{"formula": "the reaction MoF5(g) + 13/2 SiH3Cl(g) → MoSi2(s) + 5/4 SiF4(g) + 13/4 SiCl2(g) + 39/4 H2(g)", "xc": "CCSD(T) with measured sublimation enthalpies and rev-vdW-DF2's formation energy of the solid", "reaction enthalpy at 298 K [eV]": -5.17}